Simulation summary

formula; system; method; remark; result
reaction of W(NH2)3F3 with NH3 to form W(NH2)4F2 and HF in the gas phase; -; transition-state theory with Eckart tunneling on ωB97M-V//ωB97X-D3(BJ); this method missed its lab check on rates; "log10 of the reaction probability per collision (100 °C, high-pressure limit) -16.6; log10 of the reaction probability per collision (200 °C, high-pressure limit) -14.1; log10 of the reaction probability per collision (300 °C, high-pressure limit) -12.4; log10 of the reaction probability per collision (400 °C, high-pressure limit) -11.3"
gas-phase formation of W(CH3)4Cl2 and Al(CH3)2Cl from W(CH3)3Cl3 and Al(CH3)3 via ligand exchange; -; transition-state theory with Eckart tunneling on ωB97M-V//ωB97X-D3(BJ); "not checked against measurements; overstated, as the saddle lies below the reactants"; "log10 of the reaction probability per collision (100 °C, high-pressure limit) -2.6; log10 of the reaction probability per collision (200 °C, high-pressure limit) -3.5; log10 of the reaction probability per collision (300 °C, high-pressure limit) -4.1; log10 of the reaction probability per collision (400 °C, high-pressure limit) -4.4"
gas-phase reaction MoO2(acac)2 + SiH(NH2)3 → MoH(O)2(acac) + Si(NH2)3(OC(CH3)(CHC(O)(CH3))); "second reactant: a molecular model of a hydride on nitride; surface modeled: silicon nitride; acac: acetylacetonate"; transition-state theory with Eckart tunneling on ωB97M-V//ωB97X-D3(BJ) (ωB97X-V for some structures); "not checked against measurements; part of the path wasn't followed, so the barrier may be higher"; "log10 of the reaction probability per collision (100 °C, high-pressure limit) -21.3; log10 of the reaction probability per collision (200 °C, high-pressure limit) -18.2; log10 of the reaction probability per collision (300 °C, high-pressure limit) -16.2; log10 of the reaction probability per collision (400 °C, high-pressure limit) -14.7"
gas-phase oxidative addition Pt(acac)2 + N2H4 → Pt(acac)2(NH2)2; acac: acetylacetonate; transition-state theory with Eckart tunneling on ωB97M-V//ωB97X-D3(BJ); "this method missed its lab check on rates; spin-contaminated; may be far slower at low pressure"; "log10 of the reaction probability per collision (100 °C, high-pressure limit) -38.3; log10 of the reaction probability per collision (200 °C, high-pressure limit) -31.1; log10 of the reaction probability per collision (300 °C, high-pressure limit) -26.4; log10 of the reaction probability per collision (400 °C, high-pressure limit) -23.1"
abstraction reaction In(CH3)3 + F → In(CH2)(CH3)2 + HF in the gas phase; -; transition-state theory with Eckart tunneling on ωB97M-V//ωB97X-D3(BJ); "in ωB97M-V at 300 °C it's limited by collisions, so only an upper bound; overstated, as the saddle lies below the reactants; the pair may be trapped as a complex"; "log10 of the reaction probability per collision (100 °C, high-pressure limit) 0.0; log10 of the reaction probability per collision (200 °C, high-pressure limit) 0.0; log10 of the reaction probability per collision (300 °C, high-pressure limit) 0.0; log10 of the reaction probability per collision (400 °C, high-pressure limit) 0.0"
gas-phase silylation Ni(Me-amd)2 + SiH4 → Ni(Me-amd)(SiH3) + HMe-amd; HMe-amd: N,N'-dimethylacetamidine, Me-amd: N,N'-dimethylacetamidinate; transition-state theory with Eckart tunneling on ωB97M-V//ωB97X-D3(BJ); "not checked against measurements; needs a change of spin, so may be far slower"; "log10 of the reaction probability per collision (100 °C, triplet path, high-pressure limit) -15.5; log10 of the reaction probability per collision (200 °C, triplet path, high-pressure limit) -12.8; log10 of the reaction probability per collision (300 °C, triplet path, high-pressure limit) -11.0; log10 of the reaction probability per collision (400 °C, triplet path, high-pressure limit) -9.6"
reaction of Ru(OH)2Cl2 with H2O to form Ru(OH)3Cl and HCl in the gas phase; -; transition-state theory with Eckart tunneling on ωB97M-V//ωB97X-D3(BJ); "this method missed its lab check on rates; overstated, as the saddle lies below the reactants"; "log10 of the reaction probability per collision (100 °C, high-pressure limit) -3.7; log10 of the reaction probability per collision (200 °C, high-pressure limit) -3.9; log10 of the reaction probability per collision (300 °C, high-pressure limit) -4.0; log10 of the reaction probability per collision (400 °C, high-pressure limit) -4.1"